{"compound": "MgZnO2", "space_group": "Cm", "system": "La substituting for Mg, under -2% of biaxial strain in the (10-10) plane ({211} on the underlying cubic axes), 11.1% La", "measured": "Mg0.5Zn0.5O (alloy): band gap 4.5 eV (film, metastable solid solution)", "method": "AM05", "computed widest gap near the Fermi level [eV]": 1.420, "computed gap between filled and empty levels [eV]": 0.000}
{"compound": "SnSeS", "space_group": "Imma", "method": "PBE", "formation energy [eV per atom]": -0.34}